When a nearest-neighbor C_O–F_i pair in quartz (SiO2) [P3221] (charge 0, spin 1/2, about C1 symmetry, nucleus: C with 1 F at 1.36 Å and 2 Si at 1.82 Å, part of the defect and with the most spin) is calculated with r2SCAN on HSE06 geometries (remark: in a test radical the isotropic part was over 25% off the all-electron value), the ¹³C Fermi contact term a is 130 MHz and the dipolar ¹³C hyperfine coupling constant T (A∥ = a_iso + 2T) is 76.0 MHz.
We ran rev-vdW-DF2 on the reaction Ti(NH3)* → Ti(NH2)* + H* on N/Ti-terminated TiN(100) (remark: this method missed its lab check; the barrier may be too low, as DFT didn't follow the whole path) and found that its reaction barrier measured from the adsorbed reactant is 0.53 eV.
We ran RPBE on rescaled r2SCAN geometries on a suspended (110)-oriented film, 2.95 nm in thickness, of AlRh [Pm-3m] (14-layer slab at 300 K, current in the [001] direction) (remark: not checked against measurements) and found that its ballistic conductance normalised to width is 19.1 G₀/nm, its ballistic conductance per unit cross-sectional area is 0.495 ×10¹⁵ S/m², its specific ballistic conductance (G/A) divided by its bulk value is 1.03 and its electrical conductivity normalized to the bulk value for the same constant relaxation time is 0.885.
We ran r2SCAN+rVV10 on Cu_2 supported on bare W2N(001) with the tetragonal β-Mo2N structure (most stable configuration found, no reaction with the surface) (remark: this method missed its lab check; the program warned about an electronic state; the slab's magnetism may be an artefact; the surface is metastable, as it has a lower form) and found that its per-atom dissociation energy of the supported cluster into isolated adatoms is -0.28 eV, its ΔE for detaching one adatom to infinite separation on the surface is -0.56 eV, its ΔE per atom relative to bulk metal is 0.52 eV and its E_b = (E_slab + n E_atom − E_cluster/slab)/n is 3.62 eV.
When Cr on Si's site in beta-Si3N4 [P63/m] (charge +1, spin 1/2, about Cs symmetry, nucleus: Si with 4 N at 1.72 to 1.76 Å, 3.11 Å from the atom with the most spin, mean of 2 alike) is calculated with HSE06 hybrid DFT (remark: the isotropic part lacks core polarization), the ²⁹Si isotropic hyperfine coupling constant is -3.09 MHz and the axial component b of the ²⁹Si hyperfine tensor (A∥ = a + 2b) is -0.64 MHz.
When acac loss from adsorbed IrO(acac), giving IrO* + acac*, on Ir(211) (acac: acetylacetonate) is calculated with r2SCAN+rVV10//rev-vdW-DF2 (remark: this method puts whole depositions too far uphill), the Δ_rE for separately adsorbed species is -0.64 eV.
When a 4-atom Ta cluster on monolayer 1T-HfS2 (lowest heaped or upright form) is calculated with r2SCAN+rVV10, the d_min(Ta-Ta) in the cluster is 2.60 Å, the d_min(S_surf) is 2.46 Å, the net Bader charge of the cluster is 2.23 e, the cluster-projected net spin moment, Hirshfeld scheme is 1.3 μ_B and the adhesion energy relative to the free cluster frozen in its supported geometry (positive = bound) is 6.86 eV.
When the Mg–Pb pair (neutral atoms, isolated) (energies in the center-of-mass system, collision at zero impact parameter, lowest state found) is calculated with scalar-relativistic r2SCAN (remark: not checked against measurements; lacks spin-orbit coupling, which matters here), the minimum approach distance at an energy of 1 eV is 2.098 Å, the minimum approach distance at an energy of 3 eV is 1.930 Å, the minimum approach distance at an energy of 10 eV is 1.651 Å, the minimum approach distance at an energy of 30 eV is 1.359 Å and the minimum approach distance at an energy of 100 eV is 1.060 Å.